Computed values

GGA-PBEsol gives MnFrAs [P4/nmm] a bulk modulus B of 7 GPa.

PET-OMat-S (machine-learned potential) gives HfMnCoPt [Pmmm] a bulk modulus B of 158 GPa.

HSE gives GaAlZn2Ag2S6 [P1] a bulk modulus B of 68 GPa.

AM05 predicts that ZnRu2W [Fm-3m] has a bulk modulus B of 292 GPa.

GGA-PBEsol predicts that TiMnRhGe [F-43m] has a bulk modulus B of 228 GPa.

PET-OMat-S (machine-learned potential) predicts that ZnMgCu7Ca3 [R-3m] (R-3m configuration, 100% heteroatomic pairs) has a bulk modulus B of 63 GPa.

r²SCAN predicts that Pd5MnLi4 [P4/mmm] (remark: not the ground state) has a bulk modulus B of 90 GPa.

GGA-PBEsol predicts that VLaSrO4 [I4mm] has a bulk modulus B of 156 GPa.

SevenNet-0 (machine-learned potential) gives ordered Cd0.8Hg0.2O [I4/m] a bulk modulus B of 128 GPa.

Stillinger-Weber (force field) gives Zn2Hg2CdTe5 [R3m] a bulk modulus B of 47 GPa.

PET-MAD-S 1.6 (machine-learned potential) gives TaNb3C4 [Pm-3m] a bulk modulus B of 221 GPa.

r²SCAN predicts that HfMo5 [Cmmm] (on the lattice of TiMo5) has a bulk modulus B of 282 GPa.

MACE-MPA-0 (machine-learned potential) predicts that Fe4CoAl2 [R-3m] has a bulk modulus B of 151 GPa.

MACE-MPA-0 (machine-learned potential) gives Cd2Zn4NiFe [P4/mmm] a bulk modulus B of 97 GPa.

r²SCAN gives Co5Ru [Cmmm] a bulk modulus B of 215 GPa.

MACE-MPA-0 (machine-learned potential) predicts that TiTa2Fe3 [P4/mmm] has a bulk modulus B of 196 GPa.

PET-OMAD-S (machine-learned potential) gives SnIn2Rh2 [P-3m1] a bulk modulus B of 124 GPa.

GGA-PBEsol predicts that CuSr2Ge [R3m] (remark: doubtful: differences from other cells or methods may come from unequal k-meshes, smearings or other settings) has a bulk modulus B of 22 GPa.

r²SCAN predicts that Be4RbAs3 [P4/mmm] (fixed CsBe4As3 cell) has a bulk modulus B of 40 GPa.

r²SCAN predicts that NbTaO5 [P4/nmm] has a bulk modulus B of 119 GPa.

r²SCAN predicts that Cs2MnF4 [I4/mmm] has a bulk modulus B of 40 GPa.

PET-OMat-S (machine-learned potential) predicts that Al4CuPt2 [I4/mmm] (fixed Co2CuAl4 cell) has a bulk modulus B of 204 GPa.

GGA-PBEsol predicts that AlZn2AgSe4 [Pm] has a bulk modulus B of 60 GPa.

r²SCAN predicts that W2Ru [P-3m1] (on the lattice of V2Ru) has a bulk modulus B of 555 GPa.

SevenNet-0 (machine-learned potential) gives ReRbF6 [Fm-3m] a bulk modulus B of 13 GPa.

PET-OMAD-S (machine-learned potential) gives SnIn4Sc5 [P4/mmm] a bulk modulus B of 69 GPa.

r²SCAN predicts that TiS [P63/mmc] has a bulk modulus B of 145 GPa.

GGA-PBEsol gives AsNO [I212121] a bulk modulus B of 40 GPa.

PET-OMat-S (machine-learned potential) predicts that Pd7Co [I4/mmm] has a bulk modulus B of 156 GPa.

SevenNet-0 (machine-learned potential) gives Au6TaMg [P4/mmm] a bulk modulus B of 136 GPa.

GGA-PBEsol gives W2Nb3 [C2/m] (fixed V3W2 cell) a bulk modulus B of 442 GPa.

SevenNet-l3i5 (machine-learned potential) gives Ba2TiNbO6 [P4/mmm] a bulk modulus B of 156 GPa.